Calculated properties

| formula | space group | case | theory | remark | result |
|---|---|---|---|---|---|
| (110)-oriented Al2CoIr surface | No. 225 | 4.1 Å film | DFT (LDA) | - | vacuum work function 4.97 eV |
| HgCdMgO3 | No. 8 | - | DFT-r2SCAN | - | density 7.084 g/cm³; avg. NN distance rNN 2.064 Å; lattice constant a 15.23 Å; cell parameter along the b axis 3.432 Å; unit-cell parameter c 7.098 Å; angle β between the conventional lattice vectors a and c 103.2 deg |
| alpha-Ta2C | No. 164 | neutral tantalum self-interstitial, 27-atom cell, C-rich | PET-OMat-S (machine-learned potential) | - | E_form 10.23 eV |
| (10-10)-oriented Co2PdSi6 surface | No. 164 | 6.5 Å film | DFT-PBEsol | - | density of electronic states g(E) within roughly 0.2 eV on either side of the Fermi level 0.479 states/eV per atom |
| Ga2InSe2S | No. 8 | two-dimensional crystal, 1 layer | PBE0@PBE | doubtful | conduction band minimum below the vacuum level 3.35 eV |
| Sr2Pb2O3S | Fmm2 | neutral O vacancy (site 1 of 2), 32-atom cell | rev-vdW-DF2 | doubtful | maximum displacement of a host atom from its unrelaxed position 0.632 Å |
| In3ScTe4 | - | (100)-oriented slab, about 8 Å thick | rSCAN | - | conduction band minimum below the vacuum level 4.47 eV |
| (010)-oriented Al2Ba3Si2 surface | No. 71 | 12.5 Å film | DFT-r2SCAN | doubtful: it includes the strain energy of another functional's geometry | surface energy per unit area 0.82 J/m2 |